{"compound": "SnSiGe2", "space_group": "P-3m1", "system": "(10-10) surface, 10.7 Å film, hydrogen-capped", "method": "r2SCAN", "electron affinity [eV]": 3.91}
{"compound": "BaAg2SiS2Te2", "space_group": "C2", "system": "(100) surface, 17.8 Å film", "method": "HSE12s", "remark": "doubtful: the cells may differ in a second way, such as a distortion that only some of them made, so their differences needn't come from the stated change", "electron affinity [eV]": 3.82}
{"compound": "Na2ZnPH", "space_group": "P21/m", "system": "(100) surface, 12.0 Å film", "method": "LDA", "electron affinity [eV]": 0.76}
{"compound": "(001) CsF₂ surface", "space_group": "I4/mmm", "system": "14.2 Å thin film", "method": "r2SCAN+SOC", "electron affinity [eV]": 6.78}
{"compound": "CaBi₂O₄", "space_group": "R3̄m", "system": "isolated sheet, N = 2 layers", "method": "HSE06", "electron affinity [eV]": 1.63}
{"compound": "(100) Na₂MgSnSe₄ surface", "space_group": "I4̄", "system": "17.2 Å thin film", "method": "LDA", "electron affinity [eV]": 4.30}
{"compound": "(110) CsAuC₂ surface", "space_group": "P4/mmm", "system": "10.0 Å thin film", "method": "r2SCAN", "electron affinity [eV]": 2.57}
{"compound": "(110) MgBeSe₂ surface", "space_group": "I4̄2d", "system": "8.0 Å thin film", "method": "HSE06", "electron affinity [eV]": 2.67}